First-principles data

crystal  symmetry  theory  net moment [μB/atom]
Li3Fe2CoO6  C2/m  PBE+U  0.00